DFT results

compound; system; method; remark; energy of the segregated solute minus that of the solute on a substitutional site in bulk Cu [eV]
Ta in the Σ5 (001) twist grain boundary of FCC Cu; Cu-site substitution at the site of greatest compression, GB area per solute 0.64 nm²; DFT-r2SCAN; this method missed its lab check; -0.01